{"formula": "Hf₂SiGeO₈", "sg": "No. 119", "xc": "MS2", "enthalpy of mixing ΔH_mix from the I41/amd end members HfSiO₄ and HfGeO₄ [meV/atom]": 6.273}